Calculated properties

Ho$_2$In$_3$Zn [P3m1] / r²SCAN / signed spin polarisation of the current (majority +, minority −): 0.00 % / ħω_p (minimum over directions): 1.45 eV / largest principal value of the plasma frequency tensor: 3.65 eV / resistivity–MFP product: 26.6 10⁻¹⁶ Ω m² / resistivity × electron MFP, best axis: 19.8 10⁻¹⁶ Ω m² / resistivity times electron mean free path along the axis where the product is largest: 86.8 10⁻¹⁶ Ω m²
ZnO3H4 [R3] / a learned potential, harmonic, on a structure that the potential relaxed and DFT didn't / lowest Γ-point optical phonon frequency from a machine-learned potential (negative if imaginary): 70 cm-1 / highest Γ-point phonon frequency without LO-TO splitting (machine-learning potential): 3744 cm-1 / lowest vibrational wavenumber among modes that double the unit cell (machine-learned force field, negative when imaginary): 33 cm-1 / wavenumber of the largest imaginary mode from a machine-learned force field (written as negative, 0 if absent): 0 cm-1 / MLIP maximum phonon frequency: 3744 cm-1 / mean phonon frequency ⟨ω⟩ (MLIP): 1033 cm-1